| Compound | Space group | Case | Method | Remark | Surface energy [J/m2] | measured |
|---|---|---|---|---|---|---|
| ScHfAg | Pnma | (001) surface, 18.1 Å film | DFT (PBEsol) | - | 2.20 | - |
| Sc3GeTe2 | #70 | (001)-oriented surface, 12.0-Å-thick slab | HISS | doubtful: it includes the strain energy of another functional's geometry | 1.46 | - |
| RbLi2InCl6 | #148 | (11-20)-oriented surface, 9.6-Å-thick slab | DFT (PBEsol) | - | 0.22 | - |
| AgTlO2 | #166 | (11-20)-oriented surface, 5.1-Å-thick slab | r²SCAN+D4 | - | 0.75 | - |
| Ba6Pd2Zn | #162 | (11-20)-oriented surface, 11.8-Å-thick slab | DFT (PBEsol) | - | 0.50 | - |
| Mo2Ge3 | C2/m | (001) surface, 8.0 Å film | BEEF-vdW | doubtful: it includes the strain energy of another functional's geometry | 1.44 | - |
| NiAuSn4 | #123 | (101)-oriented surface, 3.7-Å-thick slab | HSE06 hybrid DFT | doubtful: it includes the strain energy of another functional's geometry | 0.51 | - |
| LaS2 | #62 | (100)-oriented surface, 12.1-Å-thick slab | r²SCAN+D3(BJ)-ATM | - | 1.16 | - |
| BaCaAu2 | #123 | (110)-oriented surface, 5.3-Å-thick slab | AM05 | doubtful: it includes the strain energy of another functional's geometry | 0.67 | - |
| CsRb4Br5 | #71 | (100)-oriented surface, 9.8-Å-thick slab | PET-MAD-S 1.6 (machine-learned potential) | - | 0.23 | - |
| HfZrPd4In2 | #187 | (11-20)-oriented surface, 8.9-Å-thick slab | DFT (PBEsol) | - | 1.59 | - |
| Y2SSeH2 | #164 | (11-20)-oriented surface, 5.6-Å-thick slab | optB88-vdW | doubtful: it includes the strain energy of another functional's geometry | 1.36 | - |
| Fe5Pt2PdNi2 | #123 | (110)-oriented surface, 7.4-Å-thick slab | r2SCAN meta-GGA | doubtful: it includes the strain energy of another functional's geometry | 2.18 | - |
| SrCuGe | #187 | (11-20)-oriented surface, 10.4-Å-thick slab | HSE06 hybrid DFT | doubtful: it includes the strain energy of another functional's geometry | 0.92 | - |
| NbAu | #123 | (110)-oriented surface, 12.0-Å-thick slab | r2SCAN meta-GGA | - | 1.86 | - |
| MgHf2C | R-3m | (11-20) surface, 8.1 Å film | TM | doubtful: it includes the strain energy of another functional's geometry | 2.40 | - |
| MgCoGa2 | #14 | (010)-oriented surface, 7.1-Å-thick slab | HSE06 hybrid DFT | doubtful: it includes the strain energy of another functional's geometry | 1.57 | - |
| Ni | - | (111)-oriented surface, 8.0-Å-thick slab | CHGNet 0.3.0 (machine-learned potential) | - | 1.72 | Ni (Fm-3m): mean surface energy 2.28 J/m² (crystal-vapor) |
| MnPd10 | #12 | (100)-oriented surface, 13.4-Å-thick slab | HSE06 hybrid DFT | doubtful: it includes the strain energy of another functional's geometry | 1.56 | - |
| GaAlP2 | P21/m | (001) surface, 6.4 Å film | HISS | doubtful: it includes the strain energy of another functional's geometry | 0.73 | - |
| Pd3AuZn4 | #123 | (110)-oriented surface, 8.2-Å-thick slab | vdW-DF2 | doubtful: it includes the strain energy of another functional's geometry | 0.89 | - |
| TiV2 | #194 | (10-10)-oriented surface, 4.3-Å-thick slab | HSE06 hybrid DFT | doubtful: it includes the strain energy of another functional's geometry | 2.14 | - |
| La2Zr2O5Te2 | #139 | (101)-oriented surface, 12.2-Å-thick slab | N12 | doubtful: it includes the strain energy of another functional's geometry | 0.66 | - |
| VMo2C2 | #166 | (11-20)-oriented surface, 5.9-Å-thick slab | PET-OMat-S (machine-learned potential) | - | 2.78 | - |